Simulation summary

According to r²SCAN, Hf$_{4}$NiIr(332) surface in I422, #97 has a surface energy of 2.0 J/m².
According to r²SCAN, Fe$_{3}$GaSi$_{2}$(11$\bar{2}$1) surface in P6/mmm, #191 has a surface energy of 2.1 J/m².
At the r²SCAN level, defect chalcopyrite ZnGa$_{2}$Se$_{4}$(102) surface shows a surface energy of 0.5 J/m².
At the r²SCAN level, SrMgZnSn$_{2}$(110) surface in P4/nmm, #129 shows a surface energy of 0.7 J/m².